First-principles data

At the PBEsol level, P42/nmc tetragonal Hf$_{0.5}$Zr$_{0.5}$O$_2$:(Sc,F), Sc on 6.25% of cation sites, F on 3.12% of anion sites (stress-free, Hf$_{15}$Zr$_{15}$Sc$_2$O$_{62}$F$_2$ SQS supercell, one configuration) (remark: not checked against measurements; the cell is held, and may deform if free) shows a mean optical permittivity of 5.27.